Computed values

## delta′-NbN, dilute-limit Re incorporation
r2SCAN results
solution energy of Re on the Nb site: 2.21 eV
solution energy of Re on the Nb site at saturation: 2.21 eV
ΔV per Re-for-Nb substitution: -1.5 Å^3
Re–vacancy binding energy for Re on the Nb site: 0.24 eV